Calculated properties

* trigonal MgLaCsBr6 (P-31c): r²SCAN+rVV10 quadrupole coupling size (La) 15.9 MHz, highest NQR line (La) 3.40 MHz, field gradient Vzz (Mg) -0.182 ×10²¹ V/m², field gradient's asymmetry (Mg) 0.00, quadrupole coupling size (Mg) 0.876 MHz, highest NQR line (Mg) 0.263 MHz
* cubic HgGd (Pm-3m): r2SCAN reflectance (450 nm) 46 %, reflectance (550 nm) 53 %, reflectance (633 nm) 57 %, reflectance (650 nm) 59 %